{"compound": "orthorhombic TaTiGe2", "space_group": "Pmm2, #25", "method": "DFT-LDA", "density of states within about 0.2 eV of the Fermi level [states/eV per atom]": 0.435, "mean Fermi velocity [10⁵ m/s]": 5.948}
{"compound": "Co4AlSiO8", "space_group": "F-43m", "system": "+2.4% uniaxial strain along [111], other dimensions held", "method": "DFT (PBE)", "density of states within about 0.4 eV of the Fermi level [states/eV per atom]": 0.586, "spin polarisation near the Fermi level [%]": -90.61, "largest spin moment on one atom [μB]": 2.630, "energy relative to the unstrained cell [meV/atom]": 5.034, "uniaxial stress, positive in tension [GPa]": 6.630}
{"compound": "Ba2SeS", "space_group": "P4/mmm", "system": "+1.2% biaxial strain in the (001) plane", "method": "B3PW91", "computed band gap [eV]": 3.37}
{"compound": "tetragonal Mn2Na3RbF12", "space_group": "P-4m2, #115", "method": "r2SCAN meta-GGA", "largest spin moment on one atom [μB]": 2.820}